{"compound": "Ta2OsIr2NiZn2", "space_group": "P-4m2", "method": "PET-OMat-S (machine-learned potential)", "remark": "doubtful: it relaxed to a cell whose proportions differ from the given one's by over 8%", "G_VRH [GPa]": 75.13, "Hill Young's modulus EH [GPa]": 203.1, "single-crystal elastic constant C11 [GPa]": 363.5, "single-crystal elastic constant C12 [GPa]": 124.6, "single-crystal elastic constant C13 [GPa]": 199.2, "single-crystal elastic constant C33 [GPa]": 282.2}
{"compound": "HfTaNbN3", "space_group": "P3m1", "method": "MS2", "electronic density of states near the Fermi level (within about 0.2 eV) [states/eV per atom]": 0.405}